Simulation summary

PBE+D3(BJ) gives MgCdSTe (P3m1) a volume per atom of 28.9 Å3/atom.
LDA gives Li2TaSbO6 (R3) ((0001) biaxial strain, ε = -1%) a volume per atom of 10.0 Å3/atom.
PET-MAD-S 1.6 (machine-learned potential) predicts that NbPF (Cmmm) has a volume per atom of 16.3 Å3/atom.
PBEsol gives In5Cl9 (R-3c) (at 6 gigapascals) a volume per atom of 22.2 Å3/atom.
PBE gives In3Li5O4 (C2/m) a volume per atom of 14.0 Å3/atom.
SCAN predicts that PbMg2SeTe2 (Imm2) (-1% strain applied along the [010] axis) has a volume per atom of 35.0 Å3/atom.
PET-OMAD-S (machine-learned potential) predicts that AlB2 (P6/mmm) ((10-10) biaxial strain, ε = +1.5%) has a volume per atom of 8.7 Å3/atom.
PBEsol predicts that ScGaN2 (R-3m) (-1% biaxial strain in the (0001) plane) has a volume per atom of 10.1 Å3/atom.